Calculated properties

amorphous InGaZnO4 of low density (4.75 g/cm³), O atom (neighbours Ga at 1.81 Å (which has 4 O), In at 2.04 Å (4 O), Zn at 2.40 Å (5 O); 3.43 Å from the defect) at an O vacancy (charge 0; the missing O was bonded to 1 In and 2 Zn; nearest metals In at 2.0 Å, Zn at 2.2 Å, Zn at 2.6 Å, Ga at 3.1 Å and Ga at 3.3 Å) by HSE06 ΔSCF on r2SCAN geometries (remark: not checked against measurements; a learned potential made the glass; includes a lasting rearrangement of the glass) → E_B(O 1s) − ⟨E_B(O 1s, defect-free film)⟩ -0.81 eV